Q: What does r2SCAN give for Fe substituting for Si in chalcopyrite CdSiAs2 (space group I-42d) (25% Fe)?
A: The lattice constant a is 5.894 Å, the lattice constant c is 11.08 Å, the mean distance from the doped site to its 4 nearest neighbours is 2.380 Å and the change in volume per atom is 0.480 %.